DFT results

Compound  System  Functional  Calculated smallest valence-to-conduction band gap at the same k-point [eV]  observed
rutile TiO₂  (001) plane strained biaxially by -1%  GW (G0W0 from PBE)  3.203  unstrained TiO2 (rutile, P42/mnm): smallest direct gap = 3.2 eV